Computed values

Crystal	System	Method	Remark	Position of the band's lowest-lying mode in the harmonic approximation [cm-1]	Harmonic vibrational frequency of the band's highest mode [cm-1]
hydroxylated (101) face of α-cristobalite SiO₂ with 4.9 OH nm⁻² present as single silanols	band of the antisymmetric C-H stretch of CH2 bonded to C and N (2 modes per cell) at the reacting site after the step O-SiMe3* + SiH2(NEt2)2 → O-SiH2(NEt2)* + SiMe3(NEt2) (earlier: SiMe3(NMe2) binds at O-H and loses NMe2 as HNMe2), in-plane cell area of 1.6 nm²	r²SCAN+rVV10	such values missed their lab check in r2SCAN+rVV10; the product may have lower forms	3056	3067